Computed values

According to r²SCAN+rVV10 with HSE06 band edges, orthorhombic V₂MoO₈(010) on a rhombohedral LaCuO₂(011̄2) substrate has a valence offset (film less substrate) of -0.59 eV and a conduction offset (film less substrate) of -2.46 eV.

At the r²SCAN+rVV10 level, Cu(111) in contact with wolframite-type InTaO₄(010) (remark: this method failed a lab check: a work of adhesion's change between two substrates) shows a work of separation of 1.34 J/m², a work of adhesion (at most twice the metal's surface energy) of 1.34 J/m² and a contact angle of 106 degrees.